r²SCAN + Boltzmann transport with a constant mean free path run on tantalum nickel sulfide in Cmcm, r2SCAN-optimized geometry with lattice parameters a < b < c (remark: not checked against measurements; without dispersion, so weakly bound layers or chains may lie too far apart; its Fermi surface is small, so slight doping could change this greatly; it has a gap, or nearly one, in some functional, so may be no metal) finished: transverse ordinary magnetoresistance Δρ/ρ0 (three-axis mean, B × mean free path = 100 T·nm) = 2.7 %, transverse ordinary magnetoresistance Δρ/ρ0 (three-axis mean, B × mean free path = 1000 T·nm) = 70 %, longitudinal orbital magnetoresistance Δρ/ρ at Bℓ = 100 T nm, averaged over three axes = 0.88 %, longitudinal orbital magnetoresistance Δρ/ρ at Bℓ = 1000 T nm, averaged over three axes = 9.5 %
LAK + Boltzmann transport with a constant mean free path run on orthorhombic molybdenum digermanide, geometry optimized at the r²SCAN level, axis convention b < a < c (remark: not checked against measurements) finished: transverse ordinary magnetoresistance Δρ/ρ0 (three-axis mean, B × mean free path = 100 T·nm) = 3.5 %, transverse ordinary magnetoresistance Δρ/ρ0 (three-axis mean, B × mean free path = 1000 T·nm) = 110 %, longitudinal orbital magnetoresistance Δρ/ρ at Bℓ = 100 T nm, averaged over three axes = 1.3 %, longitudinal orbital magnetoresistance Δρ/ρ at Bℓ = 1000 T nm, averaged over three axes = 15 %
PBEsol + Boltzmann transport with a constant mean free path run on Hg2AsF6 in C2/m, r2SCAN-optimized geometry with lattice parameters a < c < b (remark: not checked against measurements; without dispersion, so weakly bound layers or chains may lie too far apart) finished: transverse ordinary magnetoresistance Δρ/ρ0 (three-axis mean, B × mean free path = 100 T·nm) = 0.22 %, transverse ordinary magnetoresistance Δρ/ρ0 (three-axis mean, B × mean free path = 1000 T·nm) = 22 %, longitudinal orbital magnetoresistance Δρ/ρ at Bℓ = 100 T nm, averaged over three axes = 0.011 %, longitudinal orbital magnetoresistance Δρ/ρ at Bℓ = 1000 T nm, averaged over three axes = 0.66 %
r²SCAN + SOC + Boltzmann transport with a constant mean free path run on NbRuP in Pnma, geometry optimized at the r²SCAN level, axis convention b < a < c (remark: not checked against measurements) finished: transverse ordinary magnetoresistance Δρ/ρ0 (three-axis mean, B × mean free path = 100 T·nm) = 2.2 %, transverse ordinary magnetoresistance Δρ/ρ0 (three-axis mean, B × mean free path = 1000 T·nm) = 72 %, longitudinal orbital magnetoresistance Δρ/ρ at Bℓ = 100 T nm, averaged over three axes = 0.55 %, longitudinal orbital magnetoresistance Δρ/ρ at Bℓ = 1000 T nm, averaged over three axes = 11 %
r²SCAN + SOC + Boltzmann transport with a constant mean free path run on YAg2 in I4/mmm, crystal structure from r2SCAN (remark: not checked against measurements) finished: transverse ordinary magnetoresistance Δρ/ρ0 (three-axis mean, B × mean free path = 100 T·nm) = 0.60 %, transverse ordinary magnetoresistance Δρ/ρ0 (three-axis mean, B × mean free path = 1000 T·nm) = 24 %, longitudinal orbital magnetoresistance Δρ/ρ at Bℓ = 100 T nm, averaged over three axes = 0.30 %, longitudinal orbital magnetoresistance Δρ/ρ at Bℓ = 1000 T nm, averaged over three axes = 14 %
PBEsol + Boltzmann transport with a constant mean free path run on YNiB4 in I4/mmm, crystal structure from r2SCAN (remark: not checked against measurements) finished: transverse ordinary magnetoresistance Δρ/ρ0 (three-axis mean, B × mean free path = 100 T·nm) = 2.3 %, transverse ordinary magnetoresistance Δρ/ρ0 (three-axis mean, B × mean free path = 1000 T·nm) = 49 %, longitudinal orbital magnetoresistance Δρ/ρ at Bℓ = 100 T nm, averaged over three axes = 1.0 %, longitudinal orbital magnetoresistance Δρ/ρ at Bℓ = 1000 T nm, averaged over three axes = 24 %
HSE06 + Boltzmann transport with a constant mean free path run on A15 Nb3Ir, crystal structure from r2SCAN (remark: not checked against measurements) finished: transverse ordinary magnetoresistance Δρ/ρ0 (three-axis mean, B × mean free path = 100 T·nm) = 1.3 %, transverse ordinary magnetoresistance Δρ/ρ0 (three-axis mean, B × mean free path = 1000 T·nm) = 36 %, longitudinal orbital magnetoresistance Δρ/ρ at Bℓ = 100 T nm, averaged over three axes = 0.37 %, longitudinal orbital magnetoresistance Δρ/ρ at Bℓ = 1000 T nm, averaged over three axes = 3.9 %
PBEsol + Boltzmann transport with a constant mean free path run on LaMg2Pd in Cmcm, r2SCAN structure, axes a < c < b (remark: not checked against measurements) finished: transverse ordinary magnetoresistance Δρ/ρ0 (three-axis mean, B × mean free path = 100 T·nm) = 4.0 %, transverse ordinary magnetoresistance Δρ/ρ0 (three-axis mean, B × mean free path = 1000 T·nm) = 91 %, longitudinal orbital magnetoresistance Δρ/ρ at Bℓ = 100 T nm, averaged over three axes = 2.2 %, longitudinal orbital magnetoresistance Δρ/ρ at Bℓ = 1000 T nm, averaged over three axes = 33 %
r²SCAN + SOC + Boltzmann transport with a constant mean free path run on Zr2Al4C5 in R-3m, crystal structure from r2SCAN (remark: not checked against measurements) finished: transverse ordinary magnetoresistance Δρ/ρ0 (three-axis mean, B × mean free path = 100 T·nm) = 1.6 %, transverse ordinary magnetoresistance Δρ/ρ0 (three-axis mean, B × mean free path = 1000 T·nm) = 55 %, longitudinal orbital magnetoresistance Δρ/ρ at Bℓ = 100 T nm, averaged over three axes = 0.61 %, longitudinal orbital magnetoresistance Δρ/ρ at Bℓ = 1000 T nm, averaged over three axes = 11 %
HSE06 + Boltzmann transport with a constant mean free path run on La3Pd4 in R-3, r2SCAN structure (remark: not checked against measurements) finished: transverse ordinary magnetoresistance Δρ/ρ0 (three-axis mean, B × mean free path = 100 T·nm) = 3.5 %, transverse ordinary magnetoresistance Δρ/ρ0 (three-axis mean, B × mean free path = 1000 T·nm) = 87 %, longitudinal orbital magnetoresistance Δρ/ρ at Bℓ = 100 T nm, averaged over three axes = 1.9 %, longitudinal orbital magnetoresistance Δρ/ρ at Bℓ = 1000 T nm, averaged over three axes = 39 %
PBEsol + Boltzmann transport with a constant mean free path run on Sr2Pd3P3 in Immm, r2SCAN-optimized geometry with lattice parameters a < b < c (remark: not checked against measurements) finished: transverse ordinary magnetoresistance Δρ/ρ0 (three-axis mean, B × mean free path = 100 T·nm) = 5.0 %, transverse ordinary magnetoresistance Δρ/ρ0 (three-axis mean, B × mean free path = 1000 T·nm) = 100 %, longitudinal orbital magnetoresistance Δρ/ρ at Bℓ = 100 T nm, averaged over three axes = 1.7 %, longitudinal orbital magnetoresistance Δρ/ρ at Bℓ = 1000 T nm, averaged over three axes = 30 %
HSE06 + Boltzmann transport with a constant mean free path run on Mg2Rh in I4/mmm, crystal structure from r2SCAN (remark: not checked against measurements) finished: transverse ordinary magnetoresistance Δρ/ρ0 (three-axis mean, B × mean free path = 100 T·nm) = 0.47 %, transverse ordinary magnetoresistance Δρ/ρ0 (three-axis mean, B × mean free path = 1000 T·nm) = 17 %, longitudinal orbital magnetoresistance Δρ/ρ at Bℓ = 100 T nm, averaged over three axes = 0.20 %, longitudinal orbital magnetoresistance Δρ/ρ at Bℓ = 1000 T nm, averaged over three axes = 8.8 %
HSE06 + Boltzmann transport with a constant mean free path run on Zr5CuBi3 in P63/mcm, crystal structure from r2SCAN (remark: not checked against measurements) finished: transverse ordinary magnetoresistance Δρ/ρ0 (three-axis mean, B × mean free path = 100 T·nm) = 3.1 %, transverse ordinary magnetoresistance Δρ/ρ0 (three-axis mean, B × mean free path = 1000 T·nm) = 60 %, longitudinal orbital magnetoresistance Δρ/ρ at Bℓ = 100 T nm, averaged over three axes = 1.5 %, longitudinal orbital magnetoresistance Δρ/ρ at Bℓ = 1000 T nm, averaged over three axes = 21 %
LAK + Boltzmann transport with a constant mean free path run on YCuSb2 in P4/nmm, crystal structure from r2SCAN (remark: not checked against measurements) finished: transverse ordinary magnetoresistance Δρ/ρ0 (three-axis mean, B × mean free path = 100 T·nm) = 2.3 %, transverse ordinary magnetoresistance Δρ/ρ0 (three-axis mean, B × mean free path = 1000 T·nm) = 62 %, longitudinal orbital magnetoresistance Δρ/ρ at Bℓ = 100 T nm, averaged over three axes = 1.6 %, longitudinal orbital magnetoresistance Δρ/ρ at Bℓ = 1000 T nm, averaged over three axes = 28 %
LAK + Boltzmann transport with a constant mean free path run on Pt3Bi2S2 in I213, crystal structure from r2SCAN (remark: not checked against measurements) finished: transverse ordinary magnetoresistance Δρ/ρ0 (three-axis mean, B × mean free path = 100 T·nm) = 1.3 %, transverse ordinary magnetoresistance Δρ/ρ0 (three-axis mean, B × mean free path = 1000 T·nm) = 50 %, longitudinal orbital magnetoresistance Δρ/ρ at Bℓ = 100 T nm, averaged over three axes = 0.63 %, longitudinal orbital magnetoresistance Δρ/ρ at Bℓ = 1000 T nm, averaged over three axes = 21 %
PBEsol + Boltzmann transport with a constant mean free path run on SrAl2 in Imma, r2SCAN-optimized geometry with lattice parameters a < c < b (remark: not checked against measurements) finished: transverse ordinary magnetoresistance Δρ/ρ0 (three-axis mean, B × mean free path = 100 T·nm) = 2.6 %, transverse ordinary magnetoresistance Δρ/ρ0 (three-axis mean, B × mean free path = 1000 T·nm) = 100 %, longitudinal orbital magnetoresistance Δρ/ρ at Bℓ = 100 T nm, averaged over three axes = 0.74 %, longitudinal orbital magnetoresistance Δρ/ρ at Bℓ = 1000 T nm, averaged over three axes = 15 %
r²SCAN + SOC + Boltzmann transport with a constant mean free path run on YCuSi in P63/mmc, crystal structure from r2SCAN (remark: not checked against measurements) finished: transverse ordinary magnetoresistance Δρ/ρ0 (three-axis mean, B × mean free path = 100 T·nm) = 3.4 %, transverse ordinary magnetoresistance Δρ/ρ0 (three-axis mean, B × mean free path = 1000 T·nm) = 86 %, longitudinal orbital magnetoresistance Δρ/ρ at Bℓ = 100 T nm, averaged over three axes = 0.32 %, longitudinal orbital magnetoresistance Δρ/ρ at Bℓ = 1000 T nm, averaged over three axes = 5.0 %
LAK + Boltzmann transport with a constant mean free path run on LaPd2Al3 in P6/mmm, crystal structure from r2SCAN (remark: not checked against measurements) finished: transverse ordinary magnetoresistance Δρ/ρ0 (three-axis mean, B × mean free path = 100 T·nm) = 3.5 %, transverse ordinary magnetoresistance Δρ/ρ0 (three-axis mean, B × mean free path = 1000 T·nm) = 66 %, longitudinal orbital magnetoresistance Δρ/ρ at Bℓ = 100 T nm, averaged over three axes = 1.4 %, longitudinal orbital magnetoresistance Δρ/ρ at Bℓ = 1000 T nm, averaged over three axes = 19 %
PBEsol + Boltzmann transport with a constant mean free path run on La4Si4I3 in C2/m, structure optimized with r2SCAN, axes chosen so that a > c > b (remark: not checked against measurements; without dispersion, so weakly bound layers or chains may lie too far apart) finished: transverse ordinary magnetoresistance Δρ/ρ0 (three-axis mean, B × mean free path = 100 T·nm) = 4.3 %, transverse ordinary magnetoresistance Δρ/ρ0 (three-axis mean, B × mean free path = 1000 T·nm) = 100 %, longitudinal orbital magnetoresistance Δρ/ρ at Bℓ = 100 T nm, averaged over three axes = 3.0 %, longitudinal orbital magnetoresistance Δρ/ρ at Bℓ = 1000 T nm, averaged over three axes = 39 %
r²SCAN + SOC + Boltzmann transport with a constant mean free path run on YNiSi3 in Cmmm, r2SCAN-optimized geometry with lattice parameters a < c < b (remark: not checked against measurements) finished: transverse ordinary magnetoresistance Δρ/ρ0 (three-axis mean, B × mean free path = 100 T·nm) = 2.2 %, transverse ordinary magnetoresistance Δρ/ρ0 (three-axis mean, B × mean free path = 1000 T·nm) = 57 %, longitudinal orbital magnetoresistance Δρ/ρ at Bℓ = 100 T nm, averaged over three axes = 0.89 %, longitudinal orbital magnetoresistance Δρ/ρ at Bℓ = 1000 T nm, averaged over three axes = 19 %
PBEsol + Boltzmann transport with a constant mean free path run on Sr3Ir4Sn4 in I-43m, crystal structure from r2SCAN (remark: not checked against measurements) finished: transverse ordinary magnetoresistance Δρ/ρ0 (three-axis mean, B × mean free path = 100 T·nm) = 2.1 %, transverse ordinary magnetoresistance Δρ/ρ0 (three-axis mean, B × mean free path = 1000 T·nm) = 72 %, longitudinal orbital magnetoresistance Δρ/ρ at Bℓ = 100 T nm, averaged over three axes = 1.4 %, longitudinal orbital magnetoresistance Δρ/ρ at Bℓ = 1000 T nm, averaged over three axes = 25 %
HSE06 + Boltzmann transport with a constant mean free path run on ZrMoP in P-62m, r2SCAN structure (remark: not checked against measurements) finished: transverse ordinary magnetoresistance Δρ/ρ0 (three-axis mean, B × mean free path = 100 T·nm) = 2.8 %, transverse ordinary magnetoresistance Δρ/ρ0 (three-axis mean, B × mean free path = 1000 T·nm) = 72 %, longitudinal orbital magnetoresistance Δρ/ρ at Bℓ = 100 T nm, averaged over three axes = 1.7 %, longitudinal orbital magnetoresistance Δρ/ρ at Bℓ = 1000 T nm, averaged over three axes = 33 %
r²SCAN + SOC + Boltzmann transport with a constant mean free path run on Li2AuGe in F-43m, crystal structure from r2SCAN (remark: not checked against measurements) finished: transverse ordinary magnetoresistance Δρ/ρ0 (three-axis mean, B × mean free path = 100 T·nm) = 0.57 %, transverse ordinary magnetoresistance Δρ/ρ0 (three-axis mean, B × mean free path = 1000 T·nm) = 20 %, longitudinal orbital magnetoresistance Δρ/ρ at Bℓ = 100 T nm, averaged over three axes = 0.59 %, longitudinal orbital magnetoresistance Δρ/ρ at Bℓ = 1000 T nm, averaged over three axes = 16 %
HSE06 + Boltzmann transport with a constant mean free path run on BaTiSe3 in P63/mmc, r2SCAN structure (remark: not checked against measurements; without dispersion, so weakly bound layers or chains may lie too far apart; its Fermi surface is small, so slight doping could change this greatly; this method found a gap on its coarse mesh, which may be false) finished: transverse ordinary magnetoresistance Δρ/ρ0 (three-axis mean, B × mean free path = 100 T·nm) = 7.1 %, transverse ordinary magnetoresistance Δρ/ρ0 (three-axis mean, B × mean free path = 1000 T·nm) = 200 %, longitudinal orbital magnetoresistance Δρ/ρ at Bℓ = 100 T nm, averaged over three axes = 3.1 %, longitudinal orbital magnetoresistance Δρ/ρ at Bℓ = 1000 T nm, averaged over three axes = 24 %